DFT results

Formula & Symmetry & System & Method & Remark & Result \\
\hline
ruthenium & P6$_{3}$/mmc & [0001] step on the (10-10) surface, unreconstructed, terrace ending in a close pair of planes, one layer high, from the vicinal (6-1-50) surface with terraces 14.8 Å wide, second lowest-energy edge termination in PBEsol, whose least coordinated atom is Ru with 5 neighbours & LDA on rescaled PBEsol geometries & the same calculation in r2SCAN+rVV10 missed its lab check & step formation energy E$_{step}$ per unit cell along the step 1204 meV; step formation energy β per unit length 285.3 meV/Å \\
molybdenum & Im-3m & step along the [0-11] direction, of the type produced by an offcut toward (100), on the (211)-oriented surface, unreconstructed, one layer high, from the vicinal (411) surface with terraces 4.5 Å wide & r2SCAN+rVV10 on rescaled PBEsol geometries & this method missed its lab check; depends on the convention for the terraces' area, here their perpendicular projection & step formation energy E$_{step}$ per unit cell along the step 435 meV; step formation energy β per unit length 97.6 meV/Å \\
scandium trialuminide & - & non-close-packed step running along [11-2] on the (111) surface, L12 structure, unreconstructed, one layer high, from the vicinal (132) surface with terraces 5.8 Å wide, second lowest-energy edge termination in PBEsol at midway chemical potentials, whose least coordinated atom is Al with 6 neighbours, with 0.33 fewer Sc atoms per period than the crystal and its terraces would have & LDA on rescaled PBEsol geometries & the same calculation in r2SCAN+rVV10 missed its lab check & step formation energy per period at chemical potentials midway between the elemental limits 1587 meV; formation energy per unit length of step edge (chemical potentials centered between the pure-element bounds) 160.5 meV/Å; step formation energy per period in the Al-rich limit (μ_Al of pure Al) 1255 meV; step formation energy per period in the Sc-rich limit (μ_Sc of pure Sc) 1920 meV \\
copper & Fm-3m & [1-10] step on the (110) surface, unreconstructed, one layer high, from the vicinal (3 3 -1) surface with terraces 5.3 Å wide & r2SCAN+rVV10 on rescaled PBEsol geometries & this method missed its lab check & step formation energy E$_{step}$ per unit cell along the step 23 meV; step formation energy β per unit length 9.1 meV/Å \\
ruthenium aluminide & Pm-3m & [001] step on the (110) surface, unreconstructed, one layer high, from the vicinal (320) surface with terraces 10.5 Å wide, second lowest-energy edge termination in PBEsol at midway chemical potentials, whose least coordinated atom is Ru with 8 neighbours, with 0.5 fewer Al atoms per period than the crystal and its terraces would have & LDA on rescaled PBEsol geometries & the same calculation in r2SCAN+rVV10 missed its lab check; the unreconstructed terrace may be unstable against steps & step formation energy per period at chemical potentials midway between the elemental limits 1379 meV; formation energy per unit length of step edge (chemical potentials centered between the pure-element bounds) 465.5 meV/Å; step formation energy per period in the Ru-rich limit (μ_Ru of pure Ru) 1064 meV; step formation energy per period in the Al-rich limit (μ_Al of pure Al) 1693 meV \\
nickel disilicide & - & type-B ledge (close-packed, with a triangular microfacet as its riser) on the (111)-oriented surface, fluorite structure, unreconstructed, terrace ending in a whole Si-Ni-Si layer, one layer high, from the vicinal (331) surface with terraces 7.7 Å wide, second lowest-energy edge termination in PBEsol at midway chemical potentials, whose least coordinated atom is Ni with 4 neighbours, with 1 fewer Si atom per period than the crystal and its terraces would have & r2SCAN+rVV10 on rescaled PBEsol geometries & this method missed its lab check & step formation energy per period at chemical potentials midway between the elemental limits 743 meV; formation energy per unit length of step edge (chemical potentials centered between the pure-element bounds) 195.4 meV/Å; step formation energy per period in the Ni-rich limit (μ_Ni of pure Ni) 471 meV; step formation energy per period in the Si-rich limit (μ_Si of pure Si) 1014 meV \\
NiAl & Pm-3m & step along [1-10] on the (110) surface, unreconstructed, one layer high, from the vicinal (5 5 -1) surface with terraces 14.3 Å wide, lowest-energy edge termination in PBEsol at midway chemical potentials, whose least coordinated atom is Al with 7 neighbours, with 0.5 more Al atoms per period than the crystal and its terraces would have & RPBE on rescaled PBEsol geometries & the same calculation in r2SCAN+rVV10 missed its lab check & step formation energy per period at chemical potentials midway between the elemental limits 468 meV; formation energy per unit length of step edge (chemical potentials centered between the pure-element bounds) 113.5 meV/Å; step formation energy per period in the Ni-rich limit (μ_Ni of pure Ni) 790 meV; step formation energy per period in the Al-rich limit (μ_Al of pure Al) 146 meV \\
aluminum & Fm-3m & [010] step on the (100) surface, unreconstructed, one layer high, from the vicinal (301) surface with terraces 6.0 Å wide & DFT-PBEsol & the same calculation in r2SCAN+rVV10 missed its lab check & step formation energy E$_{step}$ per unit cell along the step 240 meV; step formation energy β per unit length 59.8 meV/Å \\